Calculated properties

Task: estimate the PBE result for SbAsFeGaO₆ in R3 (2 + 2 superlattice) (remark: not the ground state).
Answer: heat of formation -1.28 eV per atom